We ran DFT-PBEsol on the (10-10) surface of Mn1 P2 Ti6 (space group P-62m, #189) (5.9-Å-thick slab) and found that its surface energy is 2.1 J/m^2. We ran hybrid DFT (HSE06) on the neutral point defect V_Pt in a sheet of Ac1 I1 Pt1 (supercell size: 24 atoms) and found that its E_vac − E_CBM is 4.2 eV. When the neutral point defect V_Cu in Cu1 Ge2 Mn1 Y1 (space group I-4m2, #119) (supercell size: 25 atoms) is calculated with hybrid DFT (HSE06), the average DOS within approximately ±0.4 eV of the Fermi level is 0.306 states/eV per atom, the spin polarisation near the Fermi level is -33.19 %, the total spin moment m_s of the cell is 20.44 Bohr magnetons and the highest spin moment of any atom is 4.060 Bohr magnetons. We ran DFT-PBEsol on RaGaAs (space group P3m1) and found that its bulk modulus B_0 is 40 GPa. When the (11-20) surface of Ga1 Mg1 Ni1 Sr1 (space group R3m, #160) (4.2-Å-thick slab) is calculated with DFT (r2SCAN), the workfunction is 3.3 eV. We ran DFT (LDA) on the (100) surface of Ba1 Pt1 Zn3 (space group I4mm, #107) (8.8-Å-thick slab) (remark: doubtful: it includes the strain energy of another functional's geometry) and found that its surface energy is 1.1 J/m^2. We ran DFT-PBEsol on the point defect La_Ba in Al1 Ba1 Pd1 Si2 (space group I-4m2, #119) (1 of 5 replaced) and found that its substitutional energy is -1.2 eV. When a neutral Al-on-Ni antisite in NbMoNi2Al4 (space group P-4m2) (32-atom cell) is calculated with HISS, the average DOS within approximately ±0.4 eV of the Fermi level is 0.513 states/eV per atom. When Bi1 K1 Te2 (space group R-3m, #166) is calculated with hybrid DFT (HSE06), the a-axis length is 4.548 Å, the unit-cell edge length c is 24.84 Å, the ρ is 5.635 g/cc, the mean nearest-neighbor separation is 3.252 Å and the minimum interatomic distance is 3.151 Å. When a neutral N interstitial in HfZr2MoN4 (space group P3m1) (32-atom cell) is calculated with DFT (r2SCAN), the maximum atomic displacement in the host lattice is 0.606 Å. When ordered W0.75Mo0.25 (space group P4/mmm, #123) is calculated with HSEsol, the average DOS within approximately ±0.4 eV of the Fermi level is 0.350 states/eV per atom. When the (11-20) surface of Co2 Ni1 Ru1 (space group P-6m2, #187) (3.8-Å-thick slab) is calculated with DFT (r2SCAN), the calculated band gap is 0.0 eV. We ran HISS on Ca2ZnGa3Al4 (space group P-4m2) and found that its average DOS within approximately ±0.4 eV of the Fermi level is 0.186 states/eV per atom. We ran DFT (LDA) on Ni3AgAl4 (space group P4/mmm) and found that its average DOS within approximately ±0.4 eV of the Fermi level is 0.349 states/eV per atom. When the (100) surface of Hf1 Pt2 Sc1 Sr1 (space group I-4m2, #119) (4.5-Å-thick slab) is calculated with rev-vdW-DF2 (remark: doubtful: it includes the strain energy of another functional's geometry), the surface energy is 1.3 J/m^2. We ran PBEsol+D3(BJ) on Pb substituting for Al (4-fold site) in Ca2Al2O5 (space group Fmmm) (1 in 8) and found that its calculated widest gap in the density of states around E_F is 2.811 eV and its calculated energy gap between occupied and unoccupied states is 0.237 eV.